DFT results

According to rVV10, W2MoS6 (space group Cm) (under biaxial strain of +2.4% in the (001) plane, other dimensions fixed) (remark: without LO-TO splitting) has a highest-frequency Γ mode without LO–TO splitting of 419 1/cm.
Measurements on unstrained MgTe (phase not stated) find a zone-centre TO phonon of 235 cm⁻¹ (300 K, Raman spectroscopy). According to DFT-PBEsol, MgTe (space group F-43m) (on the lattice of MnTe) (remark: without LO-TO splitting) has a highest-frequency Γ mode without LO–TO splitting of 272 1/cm.
At the DFT-PBEsol level, CsKNaSb (space group P-3m1) (remark: without LO-TO splitting) shows a highest-frequency Γ mode without LO–TO splitting of 145 1/cm.
According to DFT (r2SCAN), TiNiAl2 (space group Cmcm) (remark: without LO-TO splitting) has a highest-frequency Γ mode without LO–TO splitting of 422 1/cm.
According to DFT (r2SCAN), V4GaSi (space group P4/mmm) (remark: without LO-TO splitting) has a highest-frequency Γ mode without LO–TO splitting of 378 1/cm.
Experimentally, Se (trigonal, P3121) at ambient pressure has a highest zone-centre phonon of 237 cm⁻¹ (A1 mode, Raman scattering). According to rev-vdW-DF2, gray Se (at 6 GPa) (remark: without LO-TO splitting) has a highest-frequency Γ mode without LO–TO splitting of 198 1/cm.
According to rVV10, SnTeS4 (space group P2/m) (remark: without LO-TO splitting) has a highest-frequency Γ mode without LO–TO splitting of 301 1/cm.
According to DFT (LDA), SrBaAgBi (space group F-43m) (remark: without LO-TO splitting) has a highest-frequency Γ mode without LO–TO splitting of 102 1/cm.
At the DFT-PBEsol level, MgLaAg2Ga2 (space group P-3m1) (remark: without LO-TO splitting) shows a highest-frequency Γ mode without LO–TO splitting of 226 1/cm.
At the DFT (r2SCAN) level, Cd2Hg2ZnSe5 (space group R3m) (under biaxial strain of +2.4% in the (10-10) plane, other dimensions fixed) (remark: without LO-TO splitting) shows a highest-frequency Γ mode without LO–TO splitting of 204 1/cm.
According to DFT (r2SCAN), GeTa3C3Sn (space group Amm2) (remark: without LO-TO splitting) has a highest-frequency Γ mode without LO–TO splitting of 643 1/cm.
At the DFT-PBEsol level, Mg2Ge (space group P4/nmm) (remark: without LO-TO splitting) shows a highest-frequency Γ mode without LO–TO splitting of 311 1/cm.
According to DFT (r2SCAN), LaFe2Ge2 (space group I4/mmm) (remark: without LO-TO splitting) has a highest-frequency Γ mode without LO–TO splitting of 317 1/cm.
At the rVV10 level, BiSbSeTe2 (space group P2/m) (+1.5% axial strain in the [010] direction) (remark: without LO-TO splitting) shows a highest-frequency Γ mode without LO–TO splitting of 155 1/cm.
At the MACE-MPA-0 (machine-learned potential) level, AgSnF6 (space group P-1) (remark: without LO-TO splitting) shows a highest-frequency Γ mode without LO–TO splitting of 556 1/cm.
According to PET-OMAD-S (machine-learned potential), BeCdSn2As4 (space group I-4) (remark: without LO-TO splitting) has a highest-frequency Γ mode without LO–TO splitting of 490 1/cm.
According to DFT (r2SCAN), VB2 (space group R-3m) (remark: without LO-TO splitting) has a highest-frequency Γ mode without LO–TO splitting of 989 1/cm.
At the PET-OMat-S+D3(BJ) (machine-learned potential) level, BeCd2STe2 (space group P63mc) (remark: without LO-TO splitting) shows a highest-frequency Γ mode without LO–TO splitting of 582 1/cm.
According to DFT-PBEsol, Zn2GeSiN4 (space group Pm) (remark: without LO-TO splitting) has a highest-frequency Γ mode without LO–TO splitting of 967 1/cm.
At the DFT (r2SCAN) level, Pt2CoAl3 (space group P4/mmm) (remark: without LO-TO splitting) shows a highest-frequency Γ mode without LO–TO splitting of 358 1/cm.
At the DFT-PBEsol level, Gd2La2ON3 (space group Pm) (remark: without LO-TO splitting) shows a highest-frequency Γ mode without LO–TO splitting of 476 1/cm.
According to hybrid DFT (HSE06), K3SH (space group Pm-3m) (remark: without LO-TO splitting) has a highest-frequency Γ mode without LO–TO splitting of 828 1/cm.
According to HISS, BaTiAs2 (space group P6_3/mmc) (+3.6% isotropic strain within the (0001) plane) (remark: without LO-TO splitting) has a highest-frequency Γ mode without LO–TO splitting of 263 1/cm.
According to hybrid DFT (HSE06), AgBiSTe (space group R3m) (remark: without LO-TO splitting) has a highest-frequency Γ mode without LO–TO splitting of 184 1/cm.
According to SevenNet-l3i5 (machine-learned potential), KRbAuBr3I (space group Pm) (remark: without LO-TO splitting) has a highest-frequency Γ mode without LO–TO splitting of 176 1/cm.
At the DFT (r2SCAN) level, MgAgInTe3 (space group Cm) (lattice parameters set to MgAgGaTe3 values) (remark: without LO-TO splitting) shows a highest-frequency Γ mode without LO–TO splitting of 286 1/cm.
At the r²SCAN+rVV10 level, GeBi2Se4 (space group R-3m) (at 1 GPa) (remark: without LO-TO splitting) shows a highest-frequency Γ mode without LO–TO splitting of 191 1/cm.
According to SevenNet-l3i5 (machine-learned potential), Ga5B2As4Sb3 (space group R3m) (remark: without LO-TO splitting) has a highest-frequency Γ mode without LO–TO splitting of 583 1/cm.
According to HSE06+D3(BJ), TeSe3O8 (space group Ama2) (-2% axial strain in the [010] direction) (remark: without LO-TO splitting) has a highest-frequency Γ mode without LO–TO splitting of 940 1/cm.
According to DFT-PBEsol, Al3GaO4 (space group P1) (-2.4% axial strain in the [001] direction) (remark: without LO-TO splitting) has a highest-frequency Γ mode without LO–TO splitting of 749 1/cm.
According to GFN1-xTB (tight binding), Al5P3As2 (space group I-4m2) (remark: without LO-TO splitting) has a highest-frequency Γ mode without LO–TO splitting of 425 1/cm.
At the DFT (r2SCAN) level, MgBe2Te3 (space group Cc) (remark: without LO-TO splitting) shows a highest-frequency Γ mode without LO–TO splitting of 455 1/cm.